First-principles data

According to r²SCAN, TlCuO (space group I-4m2) has a magnetic moment per atom of 0.0 μB per atom.
At the r2SCAN+rVV10 level, F2 Hg1 O2 P1 (space group #2) shows a static relative permittivity of 6.
At the HSE level, Cs2AgSbBr6 double perovskite (space group Fm-3m) shows a calculated VBM–CBM gap of 1.5 eV. As measured, it has a band gap of 1.64 eV (double perovskite, indirect).
At the PBEsol, Reuss's bound at 300 K level, Ga2Al7 (space group Cmmm) shows a Reuss-averaged bulk modulus at 300 K (PBEsol) of 68 GPa.
At the PBEsol with the coupling to phonons level, ScTe (space group P4/nmm) shows a Sommerfeld coefficient of 4.20 mJ/(mol K²).
At the an optimally tuned hybrid with spin-orbit coupling level, CdSiTeO6 (space group P312) shows a calculated VBM–CBM gap of 5.5 eV.
According to r2SCAN+rVV10, H1 Pd2 Th1 (space group #139) has a spin polarization of the current (negative for minority spin) of 0.0 %, a root-mean-square Fermi speed ⟨v_F²⟩^(1/2) of 4.35 10⁵ m/s, a lowest plasma frequency ω<sub>p</sub> along any direction of 2.99 eV, a ρλ of 15.0 10⁻¹⁶ Ω m², a minimum ρλ over the transport axes of 12.6 10⁻¹⁶ Ω m² and a ρλ along the worst axis of 24.2 10⁻¹⁶ Ω m².
At the HSE level, As1 Br1 Ga2 Se1 (space group #31) shows a calculated VBM–CBM gap of 2.3 eV.
At the r2SCAN+rVV10 level, RbAuC4 (space group P6/mmm) shows a magnetic moment per atom of 0.0 μB per atom.
According to r2SCAN+rVV10, from the Fermi surface, Br4 Ge2 I3 La6 (space group #12) has a mean plasma energy ħω_p of 1.70 eV.
At the GGA-PBEsol level, Al9 Si1 (space group #83) shows an average linear CTE at 300 K from full quasi-harmonic PBEsol calculations of 26.5 ×10⁻⁶ K⁻¹, a proportion of the expansion from γ > 0 modes offset by γ < 0 modes at 300 K in PBEsol of 0.0 % and a PBEsol thermal expansion mismatch with 21 × 10⁻⁶/K (average linear coefficient at 300 K) of 1.9 ×10⁻⁶ K⁻¹.
According to r²SCAN, Y2NbRu3 (space group P4/mmm) has a volume per atom of 18 Å³/atom.